Crystal  Symmetry  Case  Theory  Remark  Result  observed
Co₂HfIn₂Ir₂Zr  P-4m2, no. 115  (001) in-plane biaxial strain of -0.8%  DFT (PBEsol)  -  density of states N(E) averaged over approximately E_F ± 0.2 eV 0.402 states/eV per atom; spin polarisation in the vicinity of the Fermi level 54.66 %; largest atomic spin magnetic moment 0.957 μ_B; spin-orbit-induced magnetic anisotropy energy (positive for an easy axis) -0.059 meV/atom; uniaxial magnetocrystalline anisotropy constant K_u (positive for easy axis) -0.593 MJ/m³; orbital magnetic moment of the most magnetic element 0.023 μ_B  -
ScSi2  I4/mmm  -  HSE06 hybrid DFT  doubtful: it includes the strain energy of another functional's geometry  E_form -0.2 eV/atom  -
MgGaF5  C2/c  -  revM06  -  theoretical smallest valence-to-conduction band gap at the same k-point 10.21 eV  -
BiSbSe₂Te₂  Cm, no. 8  -  r2SCAN meta-GGA  -  mean atomic volume 34 A^3/atom  -
C₇H₃F₂N  P2₁/m, no. 11  3 GPa  HSE06+D3  -  theoretical band-gap energy 4.2 eV  -
ClH₂KO  Pmma, no. 51  -  r2SCAN meta-GGA  -  E_form -1.5 eV/atom  -
HgTe  P6422  -  DFT (PBEsol)  -  E_form -0.1 eV/atom  HgTe (F-43m): formation enthalpy -33.9 kJ/mol (298 K)
GdPtSi  I4₁md, no. 109  -  MACE-MPA-0 (machine-learned potential)  -  E_form -1.2 eV/atom  -